Calculated properties

MnFe2 in Fmmm, +1.6% biaxial strain in the (001) plane by DFT-PBEsol → longest distance from Mn to its first shell of neighbours 2.433 Å, strain normal to the (001) plane -1.157 %
Sc3S4 in #12, -2.25% biaxial strain in the (010) plane, other dimensions held by TM → density of states within about 0.2 eV of the Fermi level 0.283 states/eV per atom
YHBrI in #164 by PET-MAD-S 1.6+D3(BJ) (machine-learned potential) → shear modulus (Hill average) 18.69 GPa, Young's modulus (Hill average) 46.14 GPa, elastic constant C11 99.75 GPa, elastic constant C12 24.51 GPa, elastic constant C13 5.39 GPa, elastic constant C33 33.54 GPa
AgIn8 in #139, at 6 GPa by BLYP → density of states within about 0.2 eV of the Fermi level 0.409 states/eV per atom
Cs3RbOI2 in #71 by DFT-PBEsol → formation energy -1.45 eV per atom
VWO5 in #8 by DFT-HSE06 → largest spin moment on one atom 1.007 μB
CuInI4 in #12 by r²SCAN+rVV10 (remark: doubtful: it includes the strain energy of another functional's geometry) → formation energy -0.67 eV per atom
C2H6Hg in #14, at 2 GPa by DD-r²SCANH → calculated smallest direct gap 6.635 eV
PdPt3Se8 in #148, +2.4% biaxial strain in the (0001) plane by DFT-r2SCAN → volume 20.2 Å³ per atom
HfZrTiSnS8 in #10 by optB88-vdW → density of states within about 0.4 eV of the Fermi level 0.128 states/eV per atom
chalcopyrite CuBSe2 in I-42d, -1.5% biaxial strain in the (001) plane by GLLB-SC → calculated smallest direct gap 2.829 eV
Ta2SiGe in #47 by DFT (LDA) (remark: doubtful: it includes the strain energy of another functional's geometry) → formation energy -0.19 eV per atom